Simulation summary

Within RPBE on rescaled r²SCAN geometries, a free-standing 1.33 nm diameter [0001] nanowire of WC in P-6m2 (38 atoms per repeat, as W19C19, 300 K, current along the wire) (remark: not checked against measurements; partly reconstructed from the ideal cut; functionals differ widely on its moments; the k-mesh may miscount a channel) is found to have a ballistic conductance (Fermi level shifted by -0.2 eV) of 11.5 G₀, a ballistic conductance (Fermi level shifted by -0.1 eV) of 10.5 G₀, a ballistic conductance (Fermi level shifted by +0.1 eV) of 11.3 G₀ and a ballistic conductance (Fermi level shifted by +0.2 eV) of 10.4 G₀.